DFT results

BLYP+SOC run on Pt1 Sn1 U1(10-10) surface [P-62m, no. 189], 6.3 Å film finished: work function = 3.1 eV
mBEEF run on In2PSb [Pm], Al substituting for In (site 4 of 6), 1 in 12 (remark: doubtful: it includes the strain energy of another functional's geometry) finished: substitution energy = -0.5 eV
GGA-PBEsol run on CaTcF6 [Fm-3m], neutral Tc vacancy, 32-atom cell (remark: doubtful: the average over energy may be far from the value at the Fermi level itself, and can even change the other way) finished: density of states within about 0.4 eV of the Fermi level = 1.338 states/eV per atom
HSE run on Cr2 In1 S4 [I41/amd, no. 141], vanadium at the chromium position, 1 in 8 finished: net spin moment of the cell = 26.32 μB, largest spin moment on one atom = 3.347 μB